According to hybrid DFT (HSE06), an N dangling bond (backed by three Ga) with S in place of the N near the interface of SiO2 on the polar faces of GaN (1.0 Å deep in GaN, interface 2, N-face (000-1) GaN/SiO2) (remark: one site in one model; one charge is only metastable; the defect moves or rebonds away from this site; this method missed its lab check) has an ε(+2/+1) − E_VBM, GaN of -0.08 eV.
According to hybrid DFT (HSE06), interstitial H near the interface of Al2O3 on GaN(0001) (2.5 Å into the GaN from interface 1, the Ga face, (0001), of GaN against Al2O3, bonded to 1 N at charge +1, bonded to 2 Ga at charge -1) (remark: one site in one model; one charge is only metastable; its depth differs with its charge; this method missed its lab check) has an ε(+1/0) − E_VBM, GaN of 4.34 eV, an E_CBM(GaN) − ε(+1/0) of -1.13 eV, a thermodynamic charge-state transition energy (+1/0) measured from the valence band top of amorphous Al2O3 of 4.74 eV and a (+1/0) charge transition level below the CBM of amorphous Al2O3 of 0.70 eV.
According to DFT (r2SCAN), an N dangling bond (backed by three Ga) near the interface of Si3N4 on the polar faces of GaN (1.0 Å into the GaN from interface 2, the N face, (000-1), of GaN against Si3N4) (remark: one site in one model; a metastable level in HSE06; the defect moves or rebonds away from this site; a nearby site is lower; a lower state of another sort isn't counted; the same calculation in HSE06 failed its lab check on Si and SiC) has an ε(0/-1) − E_VBM, GaN of 0.40 eV.
According to HISS, an N-vacancy defect near the interface of pseudomorphically strained Al0.25Ga0.75N on GaN(0001) (1.6 Å deep in GaN, interface 1, Ga-face (0001) GaN/Al0.25Ga0.75N) (remark: one site in one model; a metastable level in HSE06; the same calculation in HSE06 missed its lab check) has an ε(+3/+2) − E_VBM, GaN of 0.92 eV and an ε(+2/+1) − E_VBM, GaN of 0.86 eV.